Calculated properties

When Mo18B11P (Amm2) is calculated with r2SCAN meta-GGA, the electronic density of states near the Fermi level (within about 0.4 eV) is 0.524 states/eV per atom.

We ran r2SCAN meta-GGA on a neutral missing Ge atom in orthorhombic Si₄C₃Ge (#38) (supercell of 32 atoms) and found that its electronic density of states near the Fermi level (within about 0.4 eV) is 0.094 states/eV per atom.